First-principles data

P at an Ta site in a-Ta50N32O18, site-averaged; RPBE on r²SCAN geometries (remark: not checked against measurements; a learned potential made the glass); substitutional formation energy referenced to bulk P and bulk Ta: 0.84 eV